Computed values

| crystal | case | theory | remark | result |
|---|---|---|---|---|
| (001)-(2×1) surface of Si, clean away from the reaction site | reaction CH3* + H* → CH4(g) (recombinative desorption) at neighbouring atoms of two dimers in one row (Si-CH3 and Si-H), 2.36 nm² cell | RPBE//r2SCAN+rVV10 | r2SCAN+rVV10 missed its lab check on barriers | reaction barrier 2.55 eV; reverse activation energy from the adsorbed products 1.47 eV |
| amorphous Al2O3 with 7.2 OH per nm² | reaction O-H* + WCl5 → O-WCl4* + HCl, 1.11 nm² cell | rev-vdW-DF2//r2SCAN+rVV10 | r2SCAN+rVV10 missed its lab check on barriers; a lower path may exist; includes a surface proton's move; one patch of a glass that a learned potential made; the adsorbed molecule has a nearly broken bond; the slab has a lower form | ΔE‡ (from the adsorbed state) 0.75 eV |